When TiV2S4Se2 (space group P-3m1) is calculated with LDA (remark: doubtful), the formation energy per atom is -1.08 eV/atom.